Within PBE0-D3(BJ), the gas-phase reaction InBr3 → InBr2 + Br is found to have a d_reactant(In-Br), leaving ligand of 2.436 angstrom, an overall Wiberg-Mayer bond order between the leaving ligand and the rest of the complex of 0.98, a relaxed stretching force constant of the bond being broken of 194 N/m, a q_Bader(leaving ligand) in the reactant of -0.47 e and an electronic bond dissociation energy without fragment relaxation of 321 kJ/mol.
Within PBE0-D3(BJ), the gas-phase reaction InH2Br → InH2 + Br is found to have a d_reactant(In-Br), leaving ligand of 2.481 angstrom, an overall Wiberg-Mayer bond order between the leaving ligand and the rest of the complex of 0.97, a relaxed stretching force constant of the bond being broken of 168 N/m, a q_Bader(leaving ligand) in the reactant of -0.57 e and an electronic bond dissociation energy without fragment relaxation of 383 kJ/mol.
the gas-phase reaction InMe2Br → InMe2 + Br was studied in PBE0-D3(BJ), where its d_reactant(In-Br), leaving ligand equals 2.512 angstrom, its overall Wiberg-Mayer bond order between the leaving ligand and the rest of the complex equals 0.91, its relaxed stretching force constant of the bond being broken equals 148 N/m, its q_Bader(leaving ligand) in the reactant equals -0.61 e and its electronic bond dissociation energy without fragment relaxation equals 399 kJ/mol.